DFT results

crystal & symmetry & case & theory & remark & result \\
\hline
amorphous 2:3:1 indium-gallium-zinc oxide & - & O atom (bonded to 1 In and 2 Ga; to 2 In and 2 Ga without the defect; 2.37 Å from the defect) at an O vacancy holding one H (charge +1; as H on metal; the missing O was bonded to 2 In and 1 Ga; nearest metals Ga at 1.7 Å, In at 2.1 Å, In at 3.3 Å, In at 3.5 Å and Ga at 3.6 Å) & HSE06 on r²SCAN geometries & such values missed their lab check; a learned potential made the glass & nuclear quadrupole coupling constant C_Q of ¹⁷O -2.59 MHz \\
SiF$_{3}$–CH$_{3}$ + HF$_{2}$⁻(aq) (Si–C cleavage, low-k SiCOH cluster model) & - & no further explicit waters, etchant at 1 mol/L, associative path & LC-ωPBE-D3(BJ)/SMD//B3LYP-D4 & this method missed its lab check; with so few waters the separated reactants lie too high, so the etchant seems too reactive & overall free-energy barrier ΔG‡ (25 °C, largest climb from the reactants or any earlier minimum) 113.4 kJ/mol; log10 of the Eyring rate constant per bond (s⁻¹) at 25 °C and 1 M etchant -7.1 \\
Ca-substituted polar orthorhombic HfO$_{2}$ with Ca on 3.12% of cation sites and 1.56% of the O sites vacant to compensate it & - & biaxially strained (+1%) (001) film, single Hf$_{31}$CaO$_{63}$ SQS, coherent polarization reversal, O-crossing path through Pbcm (cation planes traversed) & HSE06 on r²SCAN+rVV10 geometries & not checked against measurements & energy barrier for polarization reversal 199.4 meV per formula unit \\
gas-phase reaction SeMe2 + NH3 → SeMe(NH2) + CH4 & - & - & ωB97M-V & the program warned about an electronic state & magnitude of the imaginary frequency at the transition state 988 1/cm; d(N-H) of the breaking bond in the transition state 1.105 Å; d(Se-C) of the breaking bond in the transition state 2.895 Å; length of the incipient C-H bond at the first-order saddle point 1.648 Å; length of the incipient Se-N bond at the first-order saddle point 2.128 Å \\
AlCl_ads on tungsten (110) & - & - & detailed balance with unit sticking on r²SCAN+rVV10//rev-vdW-DF2 & the same calculation in rev-vdW-DF2 missed its lab check on binding energies & log₁₀ of the desorption rate coefficient in s⁻¹ at 200 °C -19.6; log₁₀ of the desorption rate coefficient in s⁻¹ at 300 °C -13.5; log₁₀ of the desorption rate coefficient in s⁻¹ at 400 °C -9.3 \\
Ga$_{2}$O$_{3}$ & C2/m & prototype: β-Ga2O3, cell: b < c < a, beta = 104°, uniaxial strain ⊥ (100), lateral cell vectors fixed & r²SCAN & past the first instability in r2SCAN & lowest normal-mode frequency of a small supercell at tensile strain ε = 9% (centre-of-mass translations omitted, negative for an unstable mode) 2.14 THz \\
bixbyite In$_{2}$O$_{3}$ & Ia$\bar{3}$ & fluorine substitutional on oxygen neighboring fluorine in an interstitial position (F$_{\mathrm{O}}$–F$_{\mathrm{i}}$), charge +1, spin 1/2, about C1 symmetry, nucleus: In with 6 O at 2.09 to 2.22 Å, 2.09 Å from the atom with the most spin & PBEsol on HSE06 geometries & the isotropic part lacks core polarization & isotropic part of the ¹¹⁵In hyperfine interaction -160 MHz; ¹¹⁵In dipolar hyperfine coupling T (A∥ = A$_{iso}$ + 2T) 4.32 MHz \\
Gd-substituted polar orthorhombic Hf$_{0.5}$Zr$_{0.5}$O$_{2}$ with Gd on 6.25% of cation sites and 1.56% of the O sites vacant to compensate it & - & Hf$_{15}$Zr$_{15}$Gd$_{2}$O$_{63}$ SQS (one configuration), (001) film strained biaxially by -3%, collective polarization reversal, o-t-o path & LDA & the same calculation in r2SCAN+rVV10 missed its lab check; real films switch at far lower fields & E$_{c}$,int from the path's maximum slope, forward direction 8.9 MV/cm; intrinsic coercive field from max. dE/dP along the path, backward switching 7.3 MV/cm \\
porous OSG (SiCOH) network of composition Si$_{27}$C$_{18}$O$_{45}$H$_{54}$ with three Si atoms for every two methyl groups & - & reaction Si-O + H2O → Si-OH + H-O of one molecule with one Si-O bond, at one 1.63 Å bond picked for a low product, with the attacked Si bonded to 3 O and 1 C, and the leaving O to 2 Si at an angle of 160° to the bond, before the molecule comes & r²SCAN+rVV10 & the glass is a bond-switching model & net Bader charge of the silicon atom under attack 3.16 e; Bader charge on the leaving O atom -1.66 e \\
amorphous InGaZnO4 with 6.9 OH per nm² & - & Cl atom (in a molecule with no bond to the surface; accepting 2 H bonds from O) of intact adsorbed SiMe3Cl, coverage 0.86 per nm² & r²SCAN+rVV10 & one small patch, and a learned potential made the glass; the surface is metastable, as it has a lower form; partly dissociated, with a bond stretched by over 18%; at best metastable, as a reacted form is lower & shortest H···acceptor distance among hydrogen bonds accepted from O 1.97 Å; height relative to the topmost heavy atom of the surface before adsorption 1.3 Å \\
Ti$_{2}$N & P4$_{2}$/mnm & diffusion of interstitial oxygen & RPBE on rescaled r²SCAN geometries & not checked against measurements & 3D migration energy barrier E$_{m}$ without zero-point correction 2.70 eV; ZPE-corrected 3D migration barrier (ZPE from r2SCAN) 2.69 eV \\
a-HfO$_{2}$-coated a-In$_{2}$O$_{3}$ & - & O atom (bonded to 4 In at 2.13 to 2.34 Å; 1.0 Å into the amorphous In2O3 from the interface) in a stack & HSE06 ΔSCF & atoms' shifts narrowly missed their lab check; one small model of the interface & O 1s CLS vs. mean BE inside a-In$_{2}$O$_{3}$ -0.02 eV \\